Crystal & Symmetry & Case & Functional & Shortest B-Si distance [Å] & Shortest B-Mo distance [Å] & Distance of B from the nearest ideal Si site [Å] \\
\hline
MoSi$_{2}$ & I4/mmm, no. 139 & B$_{\mathrm{i}}$ defect, most stable site, B next to 4 Si and 4 Mo & r2SCAN & 1.99 & 2.48 & 1.73 \\